Simulation summary

According to r2SCAN meta-GGA, a neutral Zn vacancy (site 1 of 2) in MgO2Zn [P-42_1m] (supercell of 32 atoms) (remark: doubtful) has a cell spin magnetic moment of 0.000 μ_B.
According to r2SCAN meta-GGA, Ta on the Ni site in wolframite-type MoNiO4 (1 of 4 replaced) (remark: not the ground state; doubtful) has a cell spin magnetic moment of 3 μ_B and a maximum site-projected spin moment of 1.578 μ_B.
According to r2SCAN meta-GGA, As on the Ge site in Fe2Ge2Y [I4/mmm] (10% As-doped) (remark: doubtful) has a cell spin magnetic moment of 22.06 μ_B.
According to r2SCAN+D3(BJ)-ATM, F substituting for O (4-fold site) in LiO2 [P21/c] (1 in 32) (remark: doubtful: the cell isn't fully relaxed) has a cell spin magnetic moment of 1 μ_B and a maximum site-projected spin moment of 0.406 μ_B.
According to DFT-LDA, a neutral Ga vacancy (next to 1 In and 3 Se) in Ga2InSe2Te [P3m1] (supercell of 48 atoms) (remark: doubtful) has a cell spin magnetic moment of 0.000 μ_B and a maximum site-projected spin moment of 0.000 μ_B.
At the DFT (PBEsol) level, Br on the Te site in Ga2S2Te [I4_1md] (1 of 6 replaced) (remark: doubtful) shows a cell spin magnetic moment of 0.108 μ_B and a maximum site-projected spin moment of 0.013 μ_B.
At the r2SCAN meta-GGA level, a neutral P vacancy (next to 2 Al and 2 Ga) in Ga5Al3P2As6 [Pm] (32-atom cell) (remark: doubtful) shows a cell spin magnetic moment of 0.333 μ_B and a maximum site-projected spin moment of 0.040 μ_B.
According to r2SCAN+D3(BJ), a neutral B vacancy (site 1 of 2) in AlB2GaP4 [Cm] (supercell of 32 atoms) (remark: doubtful) has a cell spin magnetic moment of 0.475 μ_B and a maximum site-projected spin moment of 0.228 μ_B.
At the DFT (PBEsol) level, a neutral At interstitial in RaCoO6At [P312] (27-atom cell) (remark: doubtful: the moment doesn't fit the electron count, so bands are partly filled on this k-mesh) shows a cell spin magnetic moment of 0.626 μ_B and a maximum site-projected spin moment of 0.078 μ_B.
At the WC level, a neutral Cl vacancy (1-fold site) in Cs2InCl5 [I4mm] (32-atom cell) shows a cell spin magnetic moment of 1 μ_B and a maximum site-projected spin moment of 0.552 μ_B.
At the r2SCAN+rVV10 level, Si on the Li site in ferroelectric LiNbO3 (12.5% Si-doped) shows a cell spin magnetic moment of 3 μ_B and a maximum site-projected spin moment of 0.268 μ_B.
At the DFT (PBEsol) level, Ir substituting for Se (site 3 of 3) in ZrSe3 [P21/m] (1 in 24) (remark: doubtful: the smearing may have much effect on the result) shows a cell spin magnetic moment of 0.000 μ_B and a maximum site-projected spin moment of 0.000 μ_B.
According to DFT (PBEsol), Be on the In site in CdIn2O4 [I4_1/amd] (1 of 8 replaced) has a cell spin magnetic moment of 1 μ_B and a maximum site-projected spin moment of 0.251 μ_B.
According to r2SCAN meta-GGA, a neutral H interstitial in Cd3Zn5Se8 [Pmm2] (32-atom cell) has a cell spin magnetic moment of 1 μ_B.
According to SCAN+rVV10, Bi on the S site in Pt3Rb2S4 [Fmmm] (1 of 16 replaced) has a cell spin magnetic moment of 0.999 μ_B and a maximum site-projected spin moment of 0.171 μ_B.
According to r2SCAN meta-GGA, Ge substituting for P in H6PNO4 [I-42d] (1 in 4) has a cell spin magnetic moment of 1 μ_B.